Computed values

monoclinic IrTeI [P2_1/m, no. 11] was studied in r2SCAN+rVV10, where its V/N equals 27.9 Å3/atom.